Q: What does LAK on r2SCAN geometries give for an O atom (bonded to 2 In, 1 Ga and 1 Zn; 3.20 Å from the defect) at an O vacancy (charge 0; the missing O was bonded to 1 In, 1 Ga and 2 Zn; nearest metals Ga at 1.8 Å, In at 2.3 Å, Zn at 2.5 Å, Zn at 2.5 Å and Zn at 3.2 Å) in InGaZnO4 with an amorphous structure (remark: such values missed their lab check; a learned potential made the glass)?
A: The C_Q (e²qQ/h) of ¹⁷O is 3.28 MHz.